Computed values

crystal; symmetry; functional; result
Bi3CrO7; C2221; r²SCAN+U; "Bi 6s orbital occupancy per atom 1.7; centre of gravity of the occupied Bi 6s states with respect to the top of the valence band -8.70 eV; Bi 6p orbital occupancy per atom 1.2; centre of gravity of the occupied Bi 6p states with respect to the top of the valence band -4.55 eV; Cr 3d orbital occupancy per atom 4.0; centre of gravity of the occupied Cr 3d states with respect to the top of the valence band -2.67 eV"
NaCuThTe3; Cmcm, orthorhombic; r²SCAN+rVV10; "Cu 3d orbital occupancy per atom 9.8; centre of gravity of the occupied Cu 3d states with respect to the top of the valence band -1.97 eV; Th 6d orbital occupancy per atom 2.5; Th 5f orbital occupancy per atom 0.6; centre of gravity of the occupied Th 5f states with respect to the top of the valence band -1.20 eV; Te 5s orbital occupancy per atom 1.7"
Sc4Pt2AgGa; R-3m, rhombohedral; r²SCAN; "Sc 3d orbital occupancy per atom 1.8; Sc 3d-band center vs. E_F (occupied states) -2.45 eV; Pt 5d orbital occupancy per atom 9.0; Pt 5d-band center vs. E_F (occupied states) -3.75 eV; Ag 4d orbital occupancy per atom 9.7; Ag 4d-band center vs. E_F (occupied states) -5.68 eV"
Cs2LaGdO4; P-3m1, trigonal; r²SCAN; "Cs 5p orbital occupancy per atom 5.9; centre of gravity of the occupied Cs 5p states with respect to the top of the valence band -7.93 eV; La 5d orbital occupancy per atom 1.2; centre of gravity of the occupied La 5d states with respect to the top of the valence band -1.44 eV; La 4f orbital occupancy per atom 0.2; centre of gravity of the occupied La 4f states with respect to the top of the valence band -0.64 eV"
Ga2Mo3O12; Pbcn, orthorhombic; r²SCAN; "Ga 4s orbital occupancy per atom 0.4; centre of gravity of the occupied Ga 4s states with respect to the top of the valence band -6.21 eV; Ga 4p orbital occupancy per atom 0.7; centre of gravity of the occupied Ga 4p states with respect to the top of the valence band -4.20 eV; Mo 4d orbital occupancy per atom 3.4; centre of gravity of the occupied Mo 4d states with respect to the top of the valence band -3.58 eV"
CaAu6Zn4; P-6m2, hexagonal; r²SCAN; "Au 5d orbital occupancy per atom 9.8; Au 5d-band center vs. E_F (occupied states) -4.82 eV; Zn 3d orbital occupancy per atom 10; Zn 3d-band center vs. E_F (occupied states) -7.73 eV"
Rb4PuF10; C2/m, monoclinic; r²SCAN+U; "F 2p orbital occupancy per atom 5.5; centre of gravity of the occupied F 2p states with respect to the top of the valence band -1.37 eV"
Ni3Zn2B; C2/m, monoclinic; r²SCAN; "Ni 3d orbital occupancy per atom 8.9; Ni 3d-band center vs. E_F (occupied states) -2.26 eV; Zn 3d orbital occupancy per atom 10; Zn 3d-band center vs. E_F (occupied states) -7.65 eV; B 2p orbital occupancy per atom 2.8; B 2p-band center vs. E_F (occupied states) -4.97 eV"